First-principles data

Crystal, Space group, Theory, Remark, Result
Cs2Mg3H8, C2/m, r²SCAN, -, modulus of rigidity 12 GPa; Young modulus 31 GPa
CdTe(110) with a V3S(110) overlayer, -, r2SCAN+rVV10, this method failed a lab check: work of separation, ideal work of separation 1.18 J/m²